{"formula": "Zr3NbC4", "sg": "R-3m", "case": "Sn substituting for Nb, 1 in 4", "xc": "DFT-PBEsol", "substitution energy [eV]": 5.33}
{"formula": "W2MoS6", "sg": "Cm", "xc": "rVV10", "calculated band gap [eV]": 0.81}
{"formula": "NiAs-type CrTe", "sg": "P63/mmc", "xc": "RPBE", "density of states within about 0.4 eV of the Fermi level [states/eV per atom]": 0.543, "spin polarisation near the Fermi level [%]": 54.55, "largest spin moment on one atom [μB]": 3.663, "observed": "ordered moment = 2.45 μB (NiAs type, for Cr)"}
{"formula": "SnSiO4", "sg": "C2221", "case": "neutral Si vacancy, 24-atom cell, from the pure elements", "xc": "DFT-PBE", "formation energy [eV]": 14.06}
{"formula": "trigonal In3GaTe4", "sg": "P3m1, No. 156", "xc": "PBE+D3(BJ)", "lattice constant a [Å]": 4.248, "lattice constant c [Å]": 17.52}
{"formula": "sinoite (Si2N2O)", "case": "(1 1 0) slab, thickness t = 18.9 Å", "xc": "RPBE", "ionization energy [eV]": 6.59}
{"formula": "CuPt-ordered GaAlAs2", "sg": "R3m", "xc": "HSE06@PBE", "calculated band gap [eV]": 1.56}
{"formula": "(0 1 0) monoclinic GeSi2N4 surface", "sg": "P2_1/m, No. 11", "case": "thickness t = 5.9 Å", "xc": "DFT-r2SCAN", "remark": "doubtful: it includes the strain energy of another functional's geometry", "surface energy [J/m²]": 2.64}
{"formula": "tetragonal Cs2PbGeI6", "sg": "P4/m, No. 83", "xc": "DFT-PBE", "remark": "doubtful: the cell and its end members may not have kept one structure", "energy of mixing from CsPbI3 and CsGeI3 in the P4/mbm structure [meV/atom]": 7.330}
{"formula": "(0 0 1) AuCd-type MoIr surface", "case": "thickness t = 19.2 Å", "xc": "DFT-PBEsol", "work function [eV]": 5.10}
{"formula": "Si", "xc": "DFT-HSE06", "calculated band gap [eV]": 1.17, "observed": "band gap = 1.12 eV (adamantine, 300 K)"}
{"formula": "trigonal SnSi5C6", "sg": "P3m1, No. 156", "xc": "HSE06@PBE", "calculated widest gap near the Fermi level [eV]": 1.589, "calculated gap between filled and empty levels [eV]": 1.589}